DFT results

* cubic Ga1 Pt1 [No. 198], neutral gallium antisite on the platinum site, simulation box of 32 atoms: DFT-PBE density of states within about 0.4 eV of the Fermi energy 0.207 states/eV per atom
* hexagonal Au2 Bi1 Sn1 [No. 187]: DFT-r2SCAN density of states within about 0.4 eV of the Fermi energy 0.402 states/eV per atom
* FeCoSi4 [R-3m], (11-20) surface, 7.5 Å film: MACE-MPA-0 (machine-learned potential) γ_surf 1.5 J m-2
* tetragonal C2 Ta1 V1 [No. 123], (110) slab, 10.9 Å thick film: DFT-r2SCAN work function φ 3.8 eV